CCN(ads) on CoSi(100) with Co/Si termination by RPBE//rev-vdW-DF2 (remark: the same calculation in rev-vdW-DF2 missed its lab check) -> ΔE_f (vs. CH4(g), NH3(g), H2(g)) 5.08 eV